r2SCAN+rVV10 run on adsorbed AlCl3 on clean anatase-TiO2(101), 0.86 intact molecules per nm² finished: sum of the net atomic Bader charges over the adsorbate = 0.11 e, VL shift upon adsorption = 0.76 eV
LAK on r2SCAN geometries run on amorphous InGaZnO4 (cooled at 270 K/ps), O atom (neighbours Ga at 1.87 Å (which has 4 O), Zn at 2.07 Å (4 O), In at 2.15 Å (5 O), In at 2.29 Å (5 O); 4.48 Å from the defect) at an O vacancy holding one H (charge 0; as H on metal; the missing O was bonded to 2 In and 1 Zn; nearest metals In at 1.8 Å, In at 2.0 Å, In at 2.6 Å, Ga at 3.2 Å and Ga at 3.3 Å) (remark: a learned potential made the glass; this form is never the stable one in HSE06) finished: N_s↑ − N_s↓ in the atom's PAW sphere = 0.005 electrons, spin-up minus spin-down p occupancy of the atom's PAW sphere = 0.054 electrons
HSE06 on r2SCAN geometries run on a-InGaO (In:Ga = 3:1), In atom (neighbours O at 2.09, 2.10, 2.13, 2.21 and 2.21 Å; nearest metal In at 3.24 Å; 2.32 Å from the defect) at an O vacancy (charge +1; the missing O was bonded to 3 In and 1 Ga; nearest metals Ga at 1.8 Å, In at 2.3 Å, In at 2.4 Å, In at 3.2 Å and In at 3.7 Å) (remark: a learned potential made the glass; it may ionize in a larger cell; this form is never the stable one in HSE06) finished: N_s↑ − N_s↓ in the atom's PAW sphere = 0.007 electrons, spin-up minus spin-down p occupancy of the atom's PAW sphere = 0.006 electrons, on-site d spin population (PAW sphere) = 0.004 electrons
HISS run on interstitial O2 in a-InGaZnO with In:Ga:Zn = 2:3:1, site beside a cavity, triplet O2 when q = 0, no metal–O bond at either end (remark: a learned potential made the glass; not checked against measurements, and a related check on crystals missed; one site in one model) finished: transition level ε(0/−2) measured down from the CBM = 0.92 eV, transition level ε(0/−1) measured down from the CBM = 1.01 eV, transition level ε(−1/−2) measured down from the CBM = 0.82 eV
r2SCAN with a full core hole run on amorphous indium gallium zinc oxide with an atomic ratio of In:Ga:Zn = 2:1:1, O atom (neighbours Ga at 1.90 Å (which has 6 O), Zn at 2.02 Å (4 O), In at 2.12 Å (5 O), In at 2.29 Å (6 O)), melt-quench model no. 3, without defects, 1 eV smearing, energy calibration from the experimental ZnO peak position (remark: not checked against measurements; a learned potential made the glass) finished: oxygen K-edge photoabsorption cross section at peak 1 of 2 = 1.19 Mb, O K-edge absorption cross section at the 2nd of 2 peaks = 0.75 Mb
r2SCAN+rVV10 run on m-phase HfO2 (space group P21/c) with 12.5% Ce on the cation sublattice in a clustered, adjacent-site configuration, σ = 0, Hf28Ce4O64 supercell finished: angle between the a and c axes of the monoclinic cell (β) = 98.9 degrees, V per cation = 35.32 Å^3
RPBE on rescaled r2SCAN geometries run on NiAl (Pm-3m), free-standing 0.74 nm thick (111) film, 9 atomic layers, both faces Al-terminated, with 7.1 O atoms/nm² adsorbed in an ordered layer on the top face (remark: not checked against measurements) finished: oxygen adsorption energy ΔE_ads per adatom (referenced to ½ O2, negative if favorable, without zero-point correction) = -2.56 eV
LC-ωPBE-D3(BJ)/SMD//B3LYP-D4 run on Si-N bond breaking by F⁻ (aqueous, SiO_xN_y cluster model Si(OSiH3)(NH2)2-NHSiH3), associative pathway, 3 additional explicit waters, etchant concentration 1 mol/L (remark: this method missed its lab check; in ωB97M-V/SMD it lies below a neighboring minimum, so is no barrier from that side) finished: Gibbs free energy change from the isolated reactants to the second transition state (hydrogen transfer) at 25 °C = 70.0 kJ/mol